HSE06 run on La,Ta-codoped polar orthorhombic Hf0.5Zr0.5O2 (Pca2₁) with 3.12% La and 3.12% Ta on the cation sites, mechanically free, single Hf15Zr15LaTaO64 SQS, monodomain, long axis as 1, polarization as 3, sign of P taken from the fluorite reference (remark: not checked against measurements) finished: elastic modulus C44 = 92 GPa, elastic modulus C55 = 81 GPa, elastic modulus C66 = 123 GPa
r2SCAN+rVV10 run on one W atom on free-standing graphene with a divacancy whose 4 rim atoms are each terminated by one H, adsorbed state, 74-atom supercell of the sheet finished: work function on the side with the atom = 4.15 eV
binary-encounter-Bethe (BEB) theory on Hartree-Fock orbitals with an ωB97M-V threshold run on gaseous AgCl(PMe3), name: chloro(trimethylphosphine)silver (remark: not checked against measurements; Hartree-Fock's electronic state may differ from DFT's) finished: electron-impact TICS at 10 eV = 0.384 Å², electron-impact TICS at 12 eV = 1.58 Å², electron-impact TICS at 15 eV = 3.50 Å², electron-impact TICS at 20 eV = 7.65 Å², electron-impact TICS at 30 eV = 13.9 Å², electron-impact TICS at 50 eV = 19.0 Å²
rev-vdW-DF2 run on RuO4(ads) on RuAl(100) (Al-term., 6.5 CH3/nm² preadsorbed), cell cross-section 1.07 nm^2 (remark: this method missed its lab check on clean surfaces; the surface itself rearranges; the layer rearranges into a higher form than its reference, and a lower one may exist) finished: binding energy to the surface (negative if bound) = -6.15 eV, E_ads − E_ads(clean surface), positive if weaker = 1.72 eV
optB88-vdW//r2SCAN+rVV10 run on amorphous TiO2 surface bearing 4.1 OH groups per nm², MoCl5 adsorbed on a full inhibitor layer of butylphosphonic acid (bound by BuPO3H2 + OH* → PC4H10O3* + H2O; 3.4 per nm²), simulation cell cross-section 1.46 nm² (remark: not checked against measurements; one patch of a glass that a learned potential made) finished: E_ads of the molecule (negative = bound) = -0.96 eV
LDA run on brookite TiO2 with 2 Sc for Ti and 1 O vacancy in 8 formula units, lowest arrangement found, stress-free (remark: the same calculation in r2SCAN+rVV10 missed its lab check; these methods wrongly put other TiO2 phases below rutile; the brookite cell's phonons weren't tested) finished: energy difference ΔE relative to the rutile structure = 13.9 meV per formula unit
HSE06 run on one absorbed water molecule (undissociated or split into a hydroxyl pair) in an amorphous oxide with cation ratio In:Ga:Zn = 4:2:3, at a site beside a void where it rests at charge 0 as two hydroxyls, with O bonded to Zn at 2.02 Å, In at 2.18 Å, In at 2.43 Å, and O bonded to Zn at 2.01 Å, Zn at 2.07 Å, In at 2.42 Å, Fermi level at the conduction band minimum, against water vapour (remark: a learned potential made the glass; not checked against measurements, and a related check on crystals missed; without dispersion; one site in one model) finished: energy required to form the defect in charge state 0 = -0.53 eV
r2SCAN+rVV10 run on H/Si(111) surface, H-covered everywhere but the reaction site, reaction Ge2H6(g) → GeH3* + GeH3* (dissociative adsorption) at two neighbouring top atoms (bare Si and bare Si), periodic surface cell, 1.15 nm² (remark: not checked against measurements) finished: adsorption energy prior to reaction, negative for binding = -0.37 eV, reaction energy relative to the separated reactants = -2.79 eV
optB88-vdW//rev-vdW-DF2 run on SiClN(CH3)2_ad → SiN(CH3)2_ad + Cl_ad on IrSi (011) (Si-terminated, axes b < a < c) (remark: not checked against measurements) finished: reaction energy E_rxn, non-interacting separate adsorbates = 0.39 eV
PBEsol run on Ag substituting for Ti at the (011) twin boundary in C54 TiSi2, one solute atom per 1.13 nm², with a the shortest axis and c the longest (remark: not checked against measurements; the fracture surfaces are metastable) finished: ΔW_sep per solute atom (Rice-Wang), solute at the most stable site of either fracture surface, negative for embrittlement = -1.83 eV
r2SCAN+rVV10 run on Hf2Si2O5N2 (amorphous), reaction Si-N + NH3 → Si-NH2 + H-N of one molecule with one Si-N bond, one representative bond, length 1.69 Å, reacting Si center with 2 O and 2 N neighbors, departing N with 3 Si at 120° and 151° relative to the bond (remark: a learned potential made the glass; other bonds change too) finished: ZPVE contribution to the reactant-complex energy (w.r.t. the infinitely separated molecule and glass) = 0.11 eV
r2SCAN+rVV10 run on distorted form of the adsorbate-free c-TaN(100) surface, surface Ta atom (bonded to 5 N, and to Si of the adsorbate; 0.5 Å below the adsorbate-free surface's top heavy atom; one of 2 alike) beside reacted Si2H6 (split into 2 × SiH3 (on Ta)), adsorption density 0.65 nm⁻² (remark: the thin slab distorts; the surface is metastable, as it has a lower form; other products may be lower) finished: length of the shortest tantalum–nitrogen bond = 2.21 angstrom, maximum Ta–N bond length = 2.36 angstrom, bond length between surface Ta and adsorbate Si = 2.60 angstrom